Calculated properties

compound	symmetry	method	min. optical phonon freq. at Γ (imag. as negative) [cm⁻¹]
C7H9N	C2/c	PET-MAD-S 1.6+D3(BJ) (machine-learned potential)	31.58
Zn3PrBi2	P-3m1	MACE-MPA-0 (machine-learned potential)	55.54